Calculated properties

When TaW$_{5}$ (Cmmm, #65) is calculated with optB88-vdW (remark: doubtful: it includes the strain energy of another functional's geometry), the enthalpy of formation is -0.07 eV per atom.

When CuInGeS4 (I-4) is calculated with DFT (r2SCAN) (remark: without LO-TO splitting), the highest-frequency Γ mode without LO–TO splitting is 382 1/cm.